DFT results

According to r2SCAN+rVV10, Ca_Ge in ordered GeSe0.75S0.25 in P-1 (ordered alloy, host site 2i (neighbors: 1 × S, 2 × Se, ⟨d⟩ = 2.53 Å)) has a nearest-neighbour Ca–S distance, charge state 0 of 2.84 Å and a magnitude of the Ca displacement from its lattice site for defect charge 0 of 0.49 Å.